Computed values

bare (111)-oriented iridium surface, ordered monolayer of the sulfonic acid C6H6O3S (R-SO3H → RSO3* + ½ H2, R = phenyl), coverage 3.93 molecules nm⁻², 2 per surface cell; rev-vdW-DF2 (remark: this kind of calculation missed its lab check; such tilts were far too large); tail tilt ⟨θ⟩ from the surface normal: 1 degrees
short-circuited ZrN(111)/Ga₀.₆₇Sc₀.₃₃N(0001)/ZrN(111) capacitor with a wurtzite film and N-terminated electrodes, 8-cation-layer film, minority cations ordered in zigzag chains, rocksalt ZrN electrodes strained to the film lattice, monodomain with sharp interfaces, at the contact where P points toward the electrode; r²SCAN+rVV10 (remark: not checked against measurements; an electrode reconstructed); 2D density of Ga(film)···N(electrode) close contacts: 7.0 per nm²; minimum d(Ga–N) across the interface (film Ga, electrode N): 1.98 Å; mean interfacial bond length between film Ga and electrode N: 1.98 Å; 2D density of Sc(film)···N(electrode) close contacts: 3.5 per nm²; minimum d(Sc–N) across the interface (film Sc, electrode N): 2.11 Å; mean interfacial bond length between film Sc and electrode N: 2.11 Å
ordered Mg₀.₅Zn₀.₅O (#26), N interstitial defect (Nᵢ), ordered alloy; DD-RSH-CAM; d_min(N–O), q = +3: 1.20 Å; d_min(N–O), q = +1: 1.22 Å; d_min(N–O), q = 0: 1.33 Å; d_min(N–O), q = -1: 1.47 Å
amorphous multicomponent oxide with In, Ga and Zn cations in a mole ratio of 2:1:1, O atom (bonded to 2 In and 1 Ga; to 3 In and 1 Ga without the defect; 3.10 Å from the defect) at interstitial H (charge -1; as H on metal; nearest metals In at 1.8 Å, In at 2.1 Å, In at 2.8 Å, Ga at 3.1 Å and In at 3.2 Å); LAK on r²SCAN geometries (remark: such values missed their lab check; a learned potential made the glass; usually not the lowest form at this charge); oxygen-17 quadrupolar coupling C_Q: -4.08 MHz
quartz-type GeO₂, H interstitial defect (Hᵢ), total spin moment of 0 μB in the +1 charge state and 1 μB in the 0 charge state; r²SCAN (remark: one charge is never the lowest (negative U); such energies were too low in their lab check); vertical optical ionization energy, electron to the conduction band, initial charge state 0: 2.26 eV; vertical luminescence energy for valence-band hole capture, initial defect charge 0: 1.96 eV
amorphous In-Zn-O with In:Zn = 5:1, In atom (bonded to 5 O at 2.07 to 2.15 Å), pristine, quenched model 3; HSE06 on r²SCAN geometries (remark: such values missed their lab check, which had only other elements; a learned potential made the glass); C_Q (e²qQ/h) of ¹¹⁵In: 201 MHz
Sb_Si in the vicinity of the Si₄O₅N₂/Si(001) interface, interface 2, depth 1.2 Å into a-Si₄O₅N₂, CN(N) = 1, CN(O) = 3; TASK (remark: one site in one model; not converged with the cell's size; the same calculation in HSE06 missed its lab check); U_eff (q = 0): 0.02 eV
4H-SiC (#186), Sc substitutional on Si neighboring a vanadium substitutional on Si, Si(k) and Si(k) sites, total magnetization 1 μ_B (q = +1) and 0 μ_B (q = 0), metastable structure at q = 0; r²SCAN (remark: one charge would lose its carrier to a band; from an extrapolated curve; such values missed their lab check); reorganisation energy λ for q = +1, starting at the q = 0 equilibrium geometry: 0.17 eV; Huang–Rhys factor on the q = +1 potential energy surface, starting from the q = 0 structure: 3.1
decomposition of AlH(CH₃)₂* to Al(CH₃)₂* + H* over Al/Ni-terminated NiAl(110) in the presence of coadsorbed CH₃ (5.3 nm⁻²), supercell area of 0.94 nm²; rev-vdW-DF2 (remark: this method puts whole depositions too far uphill); surface reaction energy ΔE, each adsorbate in its own cell: -0.03 eV
a-Al₂O₃-coated a-SiO₂, O atom (bonded to 1 H at 0.96 Å and 2 Al at 1.80 to 1.88 Å; bonded to the added H; 3.0 Å into the amorphous Al2O3 from the interface) at an O vacancy with added 2 H (charge +4; 2.4 Å into the amorphous Al2O3 from the interface) in a stack; PBEsol ΔSCF on HSE06 geometries (remark: atoms' shifts narrowly missed their lab check; one small model of the interface; includes a wider rearrangement of the stack; an unsure alignment; atoms move off their sites; the passivant doesn't stay bonded at the defect); defect-induced shift in the O 1s binding energy of the same atom: 3.59 eV; O 1s ΔBE, initial-state part (with defect minus without, same atom): 3.12 eV; final-state (screening) contribution to the O 1s binding energy shift relative to the same atom in the defect-free structure: 0.47 eV
oxidative attack of H₂O₂ together with HCl on the Si–Si bond of the silicon model cluster SiH₂F-SiH₃ in water, 3 extra waters included explicitly, relative to the preassociated etchant at 1 M, single-step oxidation path; ωB97M-V/SMD//B3LYP-D4 (remark: this method missed its lab check); relative electronic energy of the pre-reactive complex (separated reactants set to zero): -30.5 kJ/mol; electronic energy of the transition state relative to the separated reactants (3 Si-O bonds form, Si-Si breaks, O-O breaks and 2 H transfers): 40.1 kJ/mol; E_el(product complex) − E_el(separated reactants): -578.6 kJ/mol
Ir adatom on monolayer MoS₂, biaxial tensile strain ε = 1.5%, single-adatom limit; r²SCAN+rVV10 (remark: this method missed its lab check on metal adatoms); E_b of the adatom relative to the free atom (negative = bound): -3.280 eV
non-crystalline Ru₃₅Ti₆₅, from a melt-quench simulation; LDA on PBEsol geometries (remark: one sample is partly crystalline; a learned potential made the glass); DOS at E_F: 1.1 states/(eV atom)
the reaction SiH3CH3* → SiH2CH3* + H* on Si-terminated TaSi2(10-12) precovered with 6.5 I per nm², 1.53 nm² cell; harmonic transition-state theory on RPBE//rev-vdW-DF2 (remark: an adsorbed state may be short-lived; the surface itself rearranges; the barrier may be far too high, as the path may not begin at the reactant's lowest pose; the layer rearranges into a higher form than its reference, and a lower one may exist; the search may have missed a lower arrangement of the layer; the barrier may be far too high, as the top wasn't joined to the reactant; getting through the layer probably has a higher barrier; no saddle, as the path falls straight to the products); log10 k_b (s⁻¹ per site, unit coverages) at 300 °C: 9.0
zincblende CdTe, In–vacancy complex (In_Cd–V_Te), charge -1, atom: In with 3 Te at 3.10 to 3.16 Å and 2 Cd at 3.66 Å, part of the defect; PBEsol ΔSCF on r²SCAN geometries (remark: such values missed their lab check, which had only other elements); In 3d core-level shift with respect to In_Cd in the +1 charge state: -1.34 eV
gaseous Pd(NH2)(hfac), name: amido(hexafluoroacetylacetonato)palladium; ωB97M-V//ωB97X-D3(BJ); N 2p character of the added electron's orbital in the geometry-optimised anion: 52 %; Pd 4d character of the added electron's orbital in the geometry-optimised anion: 34 %; O 2p character of the added electron's orbital in the geometry-optimised anion: 4 %; residual weight of the relaxed anion's extra-electron orbital after projecting out the occupied free-atom shells: 5 %; √⟨r²⟩ of the excess-electron orbital at the anion's equilibrium structure: 1.7 Å
the aqueous cleavage of the Si-O bond of Si(CH3)2(OH)-OH (a cluster model of a low-k organosilicate) by acid hydrolysis with H3O⁺, 3 further explicit waters, etchant at 1 mol/L, associative path; PBE0-D3(BJ)/SMD//B3LYP-D4 (remark: this method missed its lab check; probably too high, as the hydronium must stay beside the bond); Gibbs energy change ΔG for forming the prereaction complex from the separated reactants at 25 °C: 23.0 kJ/mol; Gibbs free energy change for forming the intermediate adduct from the separated reactants at 25 °C: 78.4 kJ/mol; relative Gibbs energy of the post-reaction complex (25 °C, separated reactants as zero): 22.2 kJ/mol
atomic H adsorbed on Si-terminated CoSi2(111) precovered with 0.7 iPr-dad per nm², 1.49 nm² cell, iPr-dad: 1,4-diisopropyl-1,4-diazabutadiene; optB88-vdW//rev-vdW-DF2 (remark: the same calculation in rev-vdW-DF2 missed its lab check on clean surfaces); formation energy referenced to gas-phase H₂: -0.28 eV
dissociation of adsorbed CH₃CH₂OH into adsorbed CH₂CH₂OH and H on F-precovered Rh(111) (9.9 F atoms per nm²), supercell area of 1.01 nm²; rev-vdW-DF2 (remark: this method missed its lab check on clean surfaces' barriers; any barrier to entering the layer is left out); energy of the activated complex relative to the reactant in the gas phase: -0.83 eV
aqueous oxidation of the Si-As bond of SiH2(OH)-AsH2 (a cluster model of arsenic-doped silicon) by H2SO5, 1 mol dm⁻³ preassociated etchant, 3 further water molecules treated explicitly, oxidation in more than one elementary step; r²SCAN-D4/SMD//B3LYP-D4 (remark: this method missed its lab check; B3LYP-D4 and ωB97M-V disagree, so the saddle may be misplaced); Gibbs free energy barrier at 25 °C (largest rise from the reactants or any preceding minimum): 40.1 kJ/mol; base-10 logarithm of the per-bond Eyring rate in s⁻¹ at 25 °C and a pre-associated etchant concentration of 1 mol L⁻¹: 5.8
sinoite (Si₂N₂O), oxygen–silicon divacancy (V_O–V_Si), lowest formation energy configuration for each q; DD-r²SCAN (remark: the spin is unsure; not checked against measurements); defect relaxation volume for q = 0: 2.9 Å³
amorphous In-Ga-Zn oxide (In:Ga:Zn = 3:2:1), O atom (neighbours Ga at 1.83 Å (which has 4 O), Zn at 2.07 Å (5 O), In at 2.20 Å (6 O), Ga at 2.32 Å (5 O); 2.97 Å from the defect) at interstitial H (charge -1; as H on metal; nearest metals Ga at 1.6 Å, Ga at 2.9 Å, In at 3.0 Å, Zn at 3.5 Å and Ga at 3.5 Å); r²SCAN (remark: not checked against measurements; a learned potential made the glass; usually not the lowest form at this charge; without the cell's charged background, about 0.2 eV higher per unit of positive charge; with the core hole its sign may differ); O 1s BE shift (initial state only) vs. mean O BE of the defect-free film: -0.13 eV; initial-state O 1s core-level shift (CLS) from the same atom's binding energy in the pristine structure: -0.44 eV
HCHO* → HCO* + H* on Mo(110) already carrying 1.8 × 10¹⁴ CH₂CHCHCH₂/cm², supercell area of 1.12 nm²; optB88-vdW//rev-vdW-DF2 (remark: the same calculation in rev-vdW-DF2 missed its lab check on clean surfaces' barriers; the layer has a lower arrangement that the search missed); transition-state energy relative to the adsorbed reactant: 0.43 eV; reverse E_a relative to isolated adsorbed products: 0.93 eV; change in transition-state energy from the clean surface, with both energies relative to the gas: -0.09 eV
polar orthorhombic (Pca21) Hf0.5Zr0.5O2 with Sn on 6.25% of the cation sites, (111) film at +2% biaxial strain, one quasi-random Hf15Zr15Sn2O64 cell; LDA (remark: not checked against measurements); average clamped static dielectric constant: 24.9; κ along the surface normal of the film (static, fixed strain): 23.1; ε_∞ (mean): 5.31; ε_aa(0) at fixed strain, a being the long axis: 20.7; static dielectric tensor component ε_22 at constant strain: 27.1; static dielectric tensor component ε_33 at fixed strain, with 3 along the polar axis c: 27.0
beta-Ga₂O₃(010) bearing 2.9 terminal F/nm² and 8.7 bridging F/nm² after fluorination, etch step *GaF3 + HCl(g) → *GaF3-Cl + H (on 1 O), where Cl is shared with Ga (HCl splitting its H-Cl bond), cell area 1.37 nm²; r²SCAN+rVV10 (remark: not checked against measurements; other bonds change too; the product isn't quite the equation's; the surface is metastable, as it has a lower form); ΔE (separated reactants → product): -0.99 eV
TiSi (#62), Ga substitutional on Ti (Ga_Ti); PBEsol on r²SCAN geometries (remark: not checked against measurements); Ga impurity formation energy, referenced to bulk Ga and bulk Ti: 3.57 eV
amorphous In-Ga-Zn oxide (In:Ga:Zn = 2:1:2), O atom (bonded to 2 In, 1 Ga and 1 Zn; to 2 In and 1 Ga without the defect; 2.48 Å from the defect) at an O vacancy holding two H (charge 0; as two H on metals; the missing O was bonded to 1 In, 1 Ga and 1 Zn; nearest metals Ga at 1.7 Å, Zn at 2.1 Å, In at 2.2 Å, Zn at 3.4 Å and Ga at 3.5 Å); HSE06 on r²SCAN geometries (remark: such values missed their lab check; a learned potential made the glass); oxygen-17 quadrupolar coupling C_Q: 3.09 MHz
additional antimony atom in the amorphous Hf₄₁Si₁₁N₄₈ matrix, largest-void insertion with ionic relaxation, mean of the per-site values; RPBE on r²SCAN geometries (remark: the same calculation in r2SCAN missed its lab check; a learned potential made the glass; single hops understate the barrier to diffusion); minimum single-hop barrier: 2.07 eV; solution energy at the easiest hop's saddle against bulk Sb: 3.18 eV
tetragonal SrTiO₃ (#140), Tc substitutional on Ti (Tc_Ti), total spin moment of 3 μB in the 0 charge state and 2 μB in the -1 charge state; DD-r²SCAN (remark: depends on the cell's size; may include a distortion of the host itself; such values missed their lab check); reorganisation energy λ for q = 0, starting at the q = -1 equilibrium geometry: 0.65 eV; Huang–Rhys factor on the q = 0 potential energy surface, starting from the q = -1 structure: 16; accepting-mode phonon energy ħΩ for charge state 0, along the 0/-1 configuration coordinate: 27 meV; accepting-mode phonon energy ħΩ for charge state -1, along the 0/-1 configuration coordinate: 23 meV; full width at half maximum of the emission band at 0 K for hole capture at charge -1: 0.46 eV
Zn and Ti co-doped wurtzite AlN (16.7% and 16.7% of cation sites, respectively), Al₃₂Zn₈Ti₈N₄₈ SQS (one configuration), (0001) film strained biaxially by +2%, homogeneous +P to -P or reverse switching through the layered hexagonal structure; r²SCAN (remark: not checked against measurements); energy barrier for polarization reversal: 208.4 meV per formula unit; E_reversed − E_initial (dopants fixed in place): -2.3 meV per formula unit; ½ΔP on switching, c-axis component: 118.8 μC cm⁻²
orthorhombic antipolar ZrO₂ (space group No. 61, Pbca) containing lanthanum on 6.25% and niobium on 6.25% of its cation sites, coherent with the (001) plane of the polar phase at +2% biaxial strain, in its own most stable orientation, one SQS supercell (Zr₂₈La₂Nb₂O₆₄); HSE06 on r²SCAN+rVV10 geometries (remark: not checked against measurements); film energy relative to the polar orthorhombic phase (Pca2_1) film: 2.1 meV per formula unit
amorphous In-Ga-Zn oxide (In:Ga:Zn = 1:2:1), O atom (bonded to 3 Ga; 3.23 Å from the defect) at an O vacancy (charge 0; the missing O was bonded to 2 Ga and 1 Zn; nearest metals Zn at 1.6 Å, Ga at 1.7 Å, Ga at 2.3 Å, Ga at 2.8 Å and Zn at 3.7 Å); r²SCAN (remark: such values missed their lab check; a learned potential made the glass); oxygen-17 quadrupolar coupling C_Q: 3.70 MHz; quadrupole asymmetry parameter η: 0.42